Calculated properties

| Compound | Symmetry | System | Method | Remark | Result |
|---|---|---|---|---|---|
| CuAu-ordered Ga₀.₅Al₀.₅As | - | Znᵢ center, chemically ordered alloy, elemental reservoirs (Δμi = 0 for all species) | r²SCAN with HSE06 band edges | a lower state may be missing; not checked against measurements | formation energy with the Fermi level at midgap 2.33 eV; favoured charge state with the Fermi energy at the middle of the band gap 2 e |
| zinc blende AsIn | F-43m, cubic | Siᵢ center, chemical potentials referenced to the elemental phases | r²SCAN+rVV10 with HSE06 band edges | a lower state may be missing; not checked against measurements | formation energy with the Fermi level at midgap 2.24 eV; favoured charge state with the Fermi energy at the middle of the band gap 2 e |
| tetragonal OSn | - | Agᵢ center, chemical potentials referenced to the elemental phases | rev-vdW-DF2 with HSE06 band edges | an unsure finite-size correction; a lower state may be missing; not checked against measurements | formation energy with the Fermi level at midgap 2.56 eV; favoured charge state with the Fermi energy at the middle of the band gap 1 e |
| monoclinic HfO₂ | P2₁/c, monoclinic | Er(Hf) center, chemical potentials referenced to the elemental phases | HSE06 | a hybrid suits this metal reservoir poorly; the guest's 4f shell is frozen; not checked against measurements | formation energy with the Fermi level at midgap 1.04 eV; favoured charge state with the Fermi energy at the middle of the band gap -1 e; formation energy (charge +1, Fermi level at VBM) 2.29 eV; formation energy (charge -1, Fermi level at VBM) 3.88 eV |
| zinc blende InP | - | Ni(In) center, chemical potentials referenced to the elemental phases | HSE06 | a hybrid suits this metal reservoir poorly; not checked against measurements | formation energy with the Fermi level at midgap 1.13 eV; favoured charge state with the Fermi energy at the middle of the band gap -1 e; formation energy (charge 0, Fermi level at VBM) 1.50 eV; formation energy (charge -1, Fermi level at VBM) 1.84 eV |
| ZnO | - | boron replacing zinc, atoms exchanged with reservoirs of the pure elements | rev-vdW-DF2 with HSE06 band edges | not checked against measurements | formation energy with the Fermi level at midgap -2.38 eV; favoured charge state with the Fermi energy at the middle of the band gap 1 e |
| GaInO₄Zn | R3m, rhombohedral | Zr(Zn) center, chemical potentials referenced to the elemental phases | r²SCAN with HSE06 band edges | not checked against measurements | formation energy with the Fermi level at midgap -6.55 eV; favoured charge state with the Fermi energy at the middle of the band gap 2 e |
| cubic AlAs | - | Si(Al) center, chemical potentials referenced to the elemental phases | rev-vdW-DF2 with HSE06 band edges | not checked against measurements | formation energy with the Fermi level at midgap 1.19 eV; favoured charge state with the Fermi energy at the middle of the band gap 1 e |
| β-N₄Si₃ | - | La(Si) center, chemical potentials referenced to the elemental phases | HSE06 | a hybrid suits this metal reservoir poorly; not checked against measurements | formation energy with the Fermi level at midgap 3.53 eV; favoured charge state with the Fermi energy at the middle of the band gap -1 e; formation energy (charge 0, Fermi level at VBM) 4.59 eV; formation energy (charge -1, Fermi level at VBM) 6.41 eV |
| alpha-quartz O₂Si | - | Ag(Si) center, chemical potentials referenced to the elemental phases | r²SCAN with HSE06 band edges | not converged with the cell's size; not checked against measurements | formation energy with the Fermi level at midgap 11.76 eV; favoured charge state with the Fermi energy at the middle of the band gap -1 e |
| CaF2 | Fm-3m | O on F's site, with the pure elements as reservoirs | HSE06 | not checked against measurements | formation energy with the Fermi level at midgap 3.85 eV; favoured charge state with the Fermi energy at the middle of the band gap -1 e; formation energy (charge +2, Fermi level at VBM) 1.35 eV; formation energy (charge +1, Fermi level at VBM) 2.23 eV; formation energy (charge 0, Fermi level at VBM) 4.39 eV; formation energy (charge -1, Fermi level at VBM) 8.58 eV |
| orthorhombic N₅Ta₃ | - | W(Ta) center, site 8f (6 N, ⟨d⟩ = 2.09 Å), chemical potentials of the pure elements | r²SCAN with HSE06 band edges | not checked against measurements | formation energy with the Fermi level at midgap 1.80 eV; favoured charge state with the Fermi energy at the middle of the band gap 1 e |
| ordered Mg₀.₁₂₅Zn₀.₈₇₅Se | F-43m, cubic | La(Mg) center, chemically ordered alloy, elemental reservoirs (Δμi = 0 for all species) | HSE06 | a hybrid suits this metal reservoir poorly; not checked against measurements | formation energy with the Fermi level at midgap -0.41 eV; favoured charge state with the Fermi energy at the middle of the band gap 1 e; formation energy (charge +1, Fermi level at VBM) -1.66 eV |
| Cu₂O | Pn-3m, cubic | Be(Cu) center, chemical potentials referenced to the elemental phases | r²SCAN with HSE06 band edges | not checked against measurements | formation energy with the Fermi level at midgap -1.55 eV; favoured charge state with the Fermi energy at the middle of the band gap 1 e |
| 3R-MoS₂ | - | Zn(Mo) center, chemical potentials referenced to the elemental phases | HSE06 | a hybrid suits this metal reservoir poorly; not checked against measurements | formation energy with the Fermi level at midgap 5.12 eV; favoured charge state with the Fermi energy at the middle of the band gap -1 e; formation energy (charge 0, Fermi level at VBM) 5.61 eV; formation energy (charge -1, Fermi level at VBM) 5.79 eV; formation energy (charge -2, Fermi level at VBM) 6.64 eV; formation energy (charge -3, Fermi level at VBM) 7.94 eV |
| 2H-Se₂W | - | Ga(W) center, chemical potentials referenced to the elemental phases | rev-vdW-DF2 with HSE06 band edges | not checked against measurements | formation energy with the Fermi level at midgap 3.46 eV; favoured charge state with the Fermi energy at the middle of the band gap -1 e |